Task: estimate the r²SCAN+rVV10 result for YInSe2 (R-3m).
Answer: magnetic moment 0.00 μB/atom